First-principles data

WReTe4 (space group #187) | DFT-LDA | N(E) within ~0.2 eV of EF: 0.591 states/eV per atom
AlB3N2As2 (space group R3m) | LAK | N(E) within ~0.2 eV of EF: 0.018 states/eV per atom
VSe2, nanosheet, +1.5% biaxial strain in its plane | DFT (PBE) (remark: not the ground state; doubtful) | N(E) within ~0.2 eV of EF: 0.481 states/eV per atom
CuGaS2 (space group #156), +2% biaxial strain in the (10-10) plane, other dimensions held | r2SCAN meta-GGA (remark: doubtful: the average over energy may be far from the value at the Fermi level itself, and can even change the other way) | N(E) within ~0.2 eV of EF: 0.120 states/eV per atom
TaCr4C5 (space group #166), no spin | DFT (PBE) | N(E) within ~0.2 eV of EF: 0.806 states/eV per atom
Au2TiMoO6 (space group #123) | AM05 (remark: doubtful) | N(E) within ~0.2 eV of EF: 0.225 states/eV per atom
Mo2Nb2CN3 (space group #139), at 10 GPa | DFT-LDA | N(E) within ~0.2 eV of EF: 0.559 states/eV per atom
PbSi (space group #186) | DFT (PBEsol) (remark: doubtful) | N(E) within ~0.2 eV of EF: 0.088 states/eV per atom
Re3B (space group #63) | r2SCAN meta-GGA | N(E) within ~0.2 eV of EF: 0.548 states/eV per atom
CdSnO2 (space group #129) | r2SCAN meta-GGA | N(E) within ~0.2 eV of EF: 0.171 states/eV per atom
Ta (space group #229) | r2SCAN meta-GGA | N(E) within ~0.2 eV of EF: 1.255 states/eV per atom | ⟨vF⟩: 6.170 10⁵ m/s | Hill shear modulus: 72.10 GPa | isotropic Young's modulus in the Voigt–Reuss–Hill (VRH) scheme: 193.5 GPa | elastic modulus C11: 283.4 GPa | elastic modulus C12: 164.6 GPa [lab value: shear modulus 70 GPa, Young's modulus 186 GPa (bulk), C11 260.23 GPa (cubic, single crystal, 298 K), C12 157.4 GPa (single crystal, 298 K)]
In5N2Sb3 (space group #119), +0.8% biaxial strain in the (001) plane | DFT (PBE) | N(E) within ~0.2 eV of EF: 0.360 states/eV per atom | E_strain: 0.374 meV/atom | mean in-plane stress (negative in compression): 0.327 GPa
Ni3Cu (space group Cmmm) | r2SCAN meta-GGA | N(E) within ~0.2 eV of EF: 0.977 states/eV per atom | ⟨vF⟩: 3.066 10⁵ m/s | near-EF spin polarization: -68.14 % | maximum site-projected spin moment: 0.665 Bohr magnetons
L10 FeNi (space group #123), +2% biaxial strain in the (001) plane | PW91 | N(E) within ~0.2 eV of EF: 0.639 states/eV per atom | ⟨vF⟩: 4.567 10⁵ m/s | near-EF spin polarization: -45.58 % | maximum site-projected spin moment: 2.636 Bohr magnetons [lab value: unstrained Fe0.5Ni0.5 (alloy, Fm-3m): ordered moment 2.54 μB (single crystal, for Fe, 300 K, disordered, neutron scattering)]
Ta2MoVC4 (space group #12), +1% biaxial strain in the (001) plane | DFT (PBEsol) | N(E) within ~0.2 eV of EF: 0.399 states/eV per atom | E_strain: 3.962 meV/atom | mean in-plane stress (negative in compression): 6.660 GPa
TiNb (space group #65), +3% biaxial strain in the (010) plane | DFT (PBEsol) | N(E) within ~0.2 eV of EF: 1.844 states/eV per atom | ⟨vF⟩: 3.384 10⁵ m/s | E_strain: 15.99 meV/atom | mean in-plane stress (negative in compression): 4.656 GPa
ordered NiGe0.5Si0.5 (space group #26), +2.4% biaxial strain in the (001) plane | DFT (PBEsol) | N(E) within ~0.2 eV of EF: 0.317 states/eV per atom | E_strain: 11.02 meV/atom | mean in-plane stress (negative in compression): 5.674 GPa
CrAuZn2 (space group P4/mmm) | LDA (VWN) (remark: not the ground state) | N(E) within ~0.2 eV of EF: 0.532 states/eV per atom | ⟨vF⟩: 3.661 10⁵ m/s | near-EF spin polarization: -33.73 % | maximum site-projected spin moment: 2.894 Bohr magnetons
MgFeO3 (space group R-3), +2% biaxial strain in the (0001) plane | DFT (PBEsol) (remark: doubtful: the average over energy may be far from the value at the Fermi level itself, and can even change the other way) | N(E) within ~0.2 eV of EF: 0.589 states/eV per atom
ordered Zr0.75Ti0.25N (space group #166), +5.4% shear strain between [1-100] and [0001] | DFT-LDA | N(E) within ~0.2 eV of EF: 0.355 states/eV per atom
Rb2Sn2H5Br (space group #123), at 1 GPa | DFT (PBE) (remark: doubtful) | N(E) within ~0.2 eV of EF: 0.059 states/eV per atom
Zn3CTe (space group P3m1) | DFT (PBE) | N(E) within ~0.2 eV of EF: 0.185 states/eV per atom
Sn2Zn2Se3Te (space group P4/mmm) | DFT-LDA | N(E) within ~0.2 eV of EF: 0.242 states/eV per atom | Hill shear modulus: 31.75 GPa | isotropic Young's modulus in the Voigt–Reuss–Hill (VRH) scheme: 82.14 GPa | elastic modulus C11: 141.7 GPa | elastic modulus C12: 37.66 GPa | elastic modulus C13: 27.25 GPa
PdCuCoSn (space group #156) | vdW-DF-C09 (remark: doubtful) | N(E) within ~0.2 eV of EF: 0.662 states/eV per atom
ordered HgS0.5Se0.5 (space group #166), on the lattice of Pb2SSe | PW91 | N(E) within ~0.2 eV of EF: 0.620 states/eV per atom | ⟨vF⟩: 4.015 10⁵ m/s
In4P2NSb (space group #160), +1% biaxial strain in the (0001) plane | r2SCAN+rVV10 | N(E) within ~0.2 eV of EF: 0.103 states/eV per atom
Ta2NbC3 (space group Immm), on the lattice of Ta2VC3 | DFT (PBE) | N(E) within ~0.2 eV of EF: 0.298 states/eV per atom
TlBiSSe (space group #123) | r2SCAN meta-GGA (remark: doubtful) | N(E) within ~0.2 eV of EF: 0.383 states/eV per atom | ⟨vF⟩: 4.395 10⁵ m/s
MoReS4 (space group #187) | revPBE | N(E) within ~0.2 eV of EF: 0.621 states/eV per atom
RuIrSi4 (space group R-3m) | revPBE (remark: doubtful: it relaxed to a cell whose proportions differ from the given one's by over 8%) | N(E) within ~0.2 eV of EF: 0.420 states/eV per atom
NbS2 (space group #164), at 8 GPa | PBE+D3(BJ) | N(E) within ~0.2 eV of EF: 0.463 states/eV per atom | ⟨vF⟩: 5.618 10⁵ m/s | relative enthalpy ΔH (vs. trigonal-prismatic 2H): -8.49 meV/atom
CuO (space group #131), +3% biaxial strain in the (001) plane | PBEsol+D3(BJ) | N(E) within ~0.2 eV of EF: 0.542 states/eV per atom | ⟨vF⟩: 3.105 10⁵ m/s